Calculated properties

## YScZn10 (space group Pmmm)
r²SCAN results
resistivity–mean free path product along the worst axis: 16.1 ×10⁻¹⁶ Ω m²

## La3Pd7P4 (space group C2/m)
r²SCAN results
resistivity–mean free path product along the worst axis: 49.6 ×10⁻¹⁶ Ω m²

## BaCuSn2S4 (space group Cmcm)
r²SCAN results
resistivity–mean free path product along the worst axis: 62.2 ×10⁻¹⁶ Ω m²

## Ca3Co8B6 (space group Fmmm)
r²SCAN results
resistivity–mean free path product along the worst axis: 22.2 ×10⁻¹⁶ Ω m²

## NdRhIn5 (space group P4/mmm)
r²SCAN results
resistivity–mean free path product along the worst axis: 26.4 ×10⁻¹⁶ Ω m²

## WCrIr6 (space group P-6m2)
r²SCAN results
resistivity–mean free path product along the worst axis: 11.8 ×10⁻¹⁶ Ω m²
spin polarization of the current: 18 %

## Sr3PtAg (space group Cmmm)
r²SCAN results
resistivity–mean free path product along the worst axis: 82.9 ×10⁻¹⁶ Ω m²

## MgAg8Au2 (space group C2/m)
r²SCAN results
resistivity–mean free path product along the worst axis: 11.4 ×10⁻¹⁶ Ω m²

## Mo2CrIr5 (space group Amm2)
r²SCAN results
resistivity–mean free path product along the worst axis: 25.9 ×10⁻¹⁶ Ω m²

## Y2Ir3CuGe4 (space group P-4m2)
r²SCAN results
resistivity–mean free path product along the worst axis: 52.3 ×10⁻¹⁶ Ω m²

## CaYIr (space group C2/m)
r²SCAN results
resistivity–mean free path product along the worst axis: 27.2 ×10⁻¹⁶ Ω m²

## Y3RhIn3Sn2 (space group P-62m)
r²SCAN results
resistivity–mean free path product along the worst axis: 35.1 ×10⁻¹⁶ Ω m²

## Y2RhB10 (space group Pbam)
r²SCAN results
resistivity–mean free path product along the worst axis: 34.6 ×10⁻¹⁶ Ω m²

## YNiSn (space group Pnma)
r²SCAN results
resistivity–mean free path product along the worst axis: 25.4 ×10⁻¹⁶ Ω m²

## SmCoSi3 (space group I4mm)
r²SCAN results
resistivity–mean free path product along the worst axis: 20.8 ×10⁻¹⁶ Ω m²

## Sr2RhIr3As4 (space group P-4m2)
r²SCAN results
resistivity–mean free path product along the worst axis: 122 ×10⁻¹⁶ Ω m²
spin polarization of the current: -4 %

## Ni2Pt5Zn (space group Pbam)
r²SCAN results
resistivity–mean free path product along the worst axis: 15.2 ×10⁻¹⁶ Ω m²
spin polarization of the current: 32 %

## Hf4ZrCu (space group P4/mmm)
r²SCAN results
resistivity–mean free path product along the worst axis: 20.3 ×10⁻¹⁶ Ω m²

## Y4NiAl3 (space group P4/mmm)
r²SCAN results
resistivity–mean free path product along the worst axis: 46.3 ×10⁻¹⁶ Ω m²

## Zn2InSb2 (space group I4/mmm)
r²SCAN+rVV10 results
resistivity–mean free path product along the worst axis: 29.8 ×10⁻¹⁶ Ω m²

## CaNiCu11 (space group C2/m)
r²SCAN results
resistivity–mean free path product along the worst axis: 11.6 ×10⁻¹⁶ Ω m²

## Pd6Zn2Bi (space group C2/m)
r²SCAN results
resistivity–mean free path product along the worst axis: 17.3 ×10⁻¹⁶ Ω m²

## Hf4SnC2P (space group P-6m2)
r²SCAN results
resistivity–mean free path product along the worst axis: 64.9 ×10⁻¹⁶ Ω m²

## In8Ga3Bi2 (space group C2/m)
r²SCAN results
resistivity–mean free path product along the worst axis: 15.9 ×10⁻¹⁶ Ω m²

## Hf2GeC MAX phase
r²SCAN results
resistivity–mean free path product along the worst axis: 14.5 ×10⁻¹⁶ Ω m²

## YMg2Cu4 (space group I4/mmm)
r²SCAN results
resistivity–mean free path product along the worst axis: 11.3 ×10⁻¹⁶ Ω m²

## VMoRh (space group P4/nmm)
r²SCAN results
resistivity–mean free path product along the worst axis: 27.8 ×10⁻¹⁶ Ω m²

## LaNi4Si (space group Cmmm)
r²SCAN results
resistivity–mean free path product along the worst axis: 17.5 ×10⁻¹⁶ Ω m²

## La2Au4ZnBi (space group P-3m1)
r²SCAN results
resistivity–mean free path product along the worst axis: 51.5 ×10⁻¹⁶ Ω m²

## LiScTl2 (space group P4/mmm)
r²SCAN results
resistivity–mean free path product along the worst axis: 18.1 ×10⁻¹⁶ Ω m²

## Fe4Ni7Pd (space group P-1)
r²SCAN results
resistivity–mean free path product along the worst axis: 12.8 ×10⁻¹⁶ Ω m²
spin polarization of the current: 81 %

## Sc2IrAuC (space group P4/mmm)
r²SCAN results
resistivity–mean free path product along the worst axis: 23.4 ×10⁻¹⁶ Ω m²